{"formula": "Ba2SnPbRh2Ge4", "sg": "Amm2", "xc": "revTPSS", "remark": "doubtful: it includes the strain energy of another functional's geometry", "energy relative to the composition-weighted average of BaSnRhGe2 and BaPbRhGe2 in their I4mm forms [meV atom⁻¹]": -0.899}